DFT results

Formula & System & Method & Remark & Result \\
\hline
polar o-Hf$_{0.5}$Zr$_{0.5}$O$_{2}$ with 3.12% of the cations replaced by Ca and 1.56% of the O sites left vacant as compensation & (001)-oriented film, ε = -2% (biaxial), one Zr$_{16}$Hf$_{15}$CaO$_{63}$ special quasirandom structure, monodomain, x1 along the long cell axis, x3 along P referenced to fluorite & DFT-PBEsol & not checked against measurements; functionals disagree widely & d$_{33}$,f along the film normal -1.77 pm/V \\
Hf-doped wurtzite Al$_{0.75}$Sc$_{0.25}$N with Hf on 6.25% of cation sites and charge-compensating vacancies on 2.08% of cation sites & (0001) monodomain film, in-plane biaxial strain -3%, a single quasi-random Al$_{32}$Sc$_{12}$Hf$_{3}$N$_{48}$ configuration & DFT-PBEsol & the same calculation in r2SCAN+rVV10 missed its lab check & d$_{33}$,f along the film normal 8.02 pm/V \\
polar orthorhombic (Pca21) Hf0.5Zr0.5O2 & (011) film at +2% biaxial strain, one quasi-random Hf16Zr16O64 cell, single domain, axis 1 the long one and 3 along the polarization as counted from fluorite & r2SCAN+rVV10 & not checked against measurements & d$_{33}$,f along the film normal -3.13 pm/V \\
polar o-ZrO$_{2}$ with 6.25% of the cations replaced by Ga and 1.56% of the O sites left vacant as compensation & (001)-oriented film, ε = +3% (biaxial), one Zr$_{30}$Ga$_{2}$O$_{63}$ special quasirandom structure, monodomain, x1 along the long cell axis, x3 along P referenced to fluorite & DFT (LDA) & not checked against measurements & d$_{33}$,f along the film normal -6.74 pm/V \\
wurtzite AlN with Zn on 8.33% of the cation sites and Zr on 8.33% of the cation sites & (0001) film at -2% biaxial strain, one quasi-random Al40Zn4Zr4N48 cell, single domain & DFT-r2SCAN & the same calculation in r2SCAN+rVV10 missed its lab check & d$_{33}$,f along the film normal 3.58 pm/V \\
polar o-HfO$_{2}$ with 6.25% of the cations replaced by Al and 1.56% of the O sites left vacant as compensation & (001)-oriented film, ε = -1% (biaxial), one Hf$_{30}$Al$_{2}$O$_{63}$ special quasirandom structure, monodomain, x1 along the long cell axis, x3 along P referenced to fluorite & r2SCAN+rVV10 & not checked against measurements & d$_{33}$,f along the film normal -2.52 pm/V \\
ZrO$_{2}$:(Gd,Ta) in the polar Pca2₁ phase, on 12.5% and 12.5% of cation sites respectively & stress-free, one Zr$_{24}$Gd$_{4}$Ta$_{4}$O$_{64}$ SQS, monodomain, 1 = long axis, 3 = polarization direction with fluorite as the nonpolar reference & r2SCAN+rVV10 & not checked against measurements & substrate-clamped piezoelectric response d33,f along c -6.30 pm/V \\
wurtzite ZnO with 33.3% Mg on the cation sublattice & (0001) monodomain film, in-plane biaxial strain -3%, a single quasi-random Zn$_{32}$Mg$_{16}$O$_{48}$ configuration & DFT-PBEsol & the same calculation in r2SCAN+rVV10 missed its lab check & d$_{33}$,f along the film normal 3.87 pm/V \\
ZrO$_{2}$:(Y,Ta) in the polar Pca2₁ phase, on 6.25% and 6.25% of cation sites respectively & (001)-oriented film, ε = +2% (biaxial), one Zr$_{28}$Y$_{2}$Ta$_{2}$O$_{64}$ special quasirandom structure, monodomain, x1 along the long cell axis, x3 along P referenced to fluorite & DFT-PBEsol & not checked against measurements & d$_{33}$,f along the film normal -6.96 pm/V \\
wurtzite-type ZnO & single-domain (0001) epitaxial film, -1% in-plane biaxial strain & DFT-r2SCAN & not checked against measurements; may be wrong, to judge by measurements & d$_{33}$,f along the film normal 4.74 pm/V \\
wurtzite ZnO with 25% Cd on the cation sublattice & (0001) monodomain film, in-plane biaxial strain +3%, a single quasi-random Zn$_{36}$Cd$_{12}$O$_{48}$ configuration & DFT-PBEsol & the same calculation in r2SCAN+rVV10 missed its lab check; the gap is narrow, which makes responses unsure & d$_{33}$,f along the film normal 14.55 pm/V \\
polar o-Hf$_{0.5}$Zr$_{0.5}$O$_{2}$ with 6.25% of the cations replaced by Y and 1.56% of the O sites left vacant as compensation & (001)-oriented film, ε = -3% (biaxial), one Hf$_{15}$Zr$_{15}$Y$_{2}$O$_{63}$ special quasirandom structure, monodomain, x1 along the long cell axis, x3 along P referenced to fluorite & DFT (LDA) & not checked against measurements; functionals disagree widely & d$_{33}$,f along the film normal -1.89 pm/V \\
wurtzite AlN with La on 33.3% of the cation sites & (0001) film at 0% biaxial strain, one quasi-random Al32La16N48 cell, single domain & DFT-PBEsol & the same calculation in r2SCAN+rVV10 missed its lab check & d$_{33}$,f along the film normal 5.76 pm/V \\
wz-AlN:Mg,Si with 8.33% Mg and 8.33% Si as percentages of all cation sites & (0001) monodomain film, in-plane biaxial strain -1%, a single quasi-random Al$_{40}$Mg$_{4}$Si$_{4}$N$_{48}$ configuration & DFT (LDA) & the same calculation in r2SCAN+rVV10 missed its lab check & d$_{33}$,f along the film normal 3.81 pm/V \\
Hf$_{0.5}$Zr$_{0.5}$O$_{2}$ (Pca2₁) doped with Sn at 6.25% of the cation sublattice & (001)-oriented film, ε = -2% (biaxial), one Hf$_{15}$Zr$_{15}$Sn$_{2}$O$_{64}$ special quasirandom structure, monodomain, x1 along the long cell axis, x3 along P referenced to fluorite & DFT-PBEsol & not checked against measurements & d$_{33}$,f along the film normal -2.34 pm/V \\
polar orthorhombic (Pca21) ZrO2 with Ge on 6.25% of the cation sites & (111) film at +2% biaxial strain, one quasi-random Zr30Ge2O64 cell, single domain, axis 1 the long one and 3 along the polarization as counted from fluorite & DFT (LDA) & not checked against measurements & d$_{33}$,f along the film normal 2.64 pm/V \\